Computed values

compound, space group, theory, work function Φ [eV]
Tl2Pd2O5 (110), P4_2/mmc, r²SCAN, 5.71
LiAuZn2 (110), Fm-3m, r²SCAN, 4.27